First-principles data

r2SCAN predicts that CdS(10-10) with a Ga overlayer has a specific interfacial energy of 0.370 J/m^2. r2SCAN gives GdSi on Si(001), with segregated Te a specific interfacial energy of 0.743 J/m^2.